Compound	System	Theory	Remark	Result
thermal ALD of Mo on Mo(110) using CpMo(CO)3H followed by CH3CH2OH	doses: 10 Pa for 2 s then 100 Pa for 10 s, with 5 s purges	a mean-field microkinetic model on rev-vdW-DF2 (worse than guessing on published processes)	this model missed its lab check; the model has no sink for the precursor's carbon, so any that stays limits growth; no growth of Mo, with solid C favoured; that may be false, as this functional puts deposition too far uphill	net GPC (Mo, 100 °C) 0.00 atoms/nm²; net GPC (Mo, 300 °C) 0.00 atoms/nm²; net GPC (Mo, 400 °C) 0.00 atoms/nm²
thermal atomic layer deposition of Mo3Si from MoO2Cl2, followed by SiCl4 and then H2, on the Si-terminated Mo3Si(110) surface	doses: 10 Pa for 2 s then 100 Pa for 10 s then 100 Pa for 10 s, with 5 s purges	a mean-field microkinetic model on RPBE//rev-vdW-DF2 (worse than guessing on published processes)	this model missed its lab check; saturation is unsure, as dense layers rebuild the surface; no growth of Mo3Si, with solid SiO2 favoured; that may be false, as this functional puts deposition too far uphill; not yet steady	net GPC (Mo, 300 °C) 0.035 atoms/nm²; net GPC (Si, 300 °C) 0.00 atoms/nm²